## amorphous InGaZnO4 of low density (4.75 g/cm³), O atom (bonded to 2 Ga and 1 Zn at 1.84 to 1.95 Å), defect-free, quenched sample 5
r2SCAN results
remark: such values missed their lab check; a learned potential made the glass
quadrupole coupling C_Q of ¹⁷O: 5.07 MHz
field-gradient asymmetry η: 0.42